[LDA on r2SCAN+rVV10 geometries] unsupported (101) nanosheet comprising 6 cationic layers of t-HfO2 (P42/nmc), indexed on a 3.6 × 3.6 × 5.2 Å cell, bare, doped with 1 La for Hf and 1 F for O per 45 Å² cell, dopants in the second cation layer (remark: not checked against measurements; the doped film is only metastable): solution energy (taking up hexagonal La2O3 and HF and giving off monoclinic HfO2 and H2O) = -1.380 eV per La, doping-induced change in the vacuum level difference (dopant-side surface minus opposite surface) = 0.36 eV